Calculated properties

At the r2SCAN+rVV10 level, TlBiSeS (R3m) shows a V/N of 28.1 Å³ per atom.
According to DFT (r2SCAN), EuVO3Cl (P21/c) has a net magnetization of 0.91 T and an electron spin polarisation at εF of 100 %.